{"formula": "As12 Nb3 Ti13", "sg": "R3", "xc": "r²SCAN", "atomic volume [Å^3/atom]": 16.3}
{"formula": "Cu1 O3 Pd1", "sg": "Cmmm", "case": "(021)-oriented surface, slab: large", "xc": "r²SCAN", "DFT-r2SCAN OOH adsorption energy [eV]": 3.38}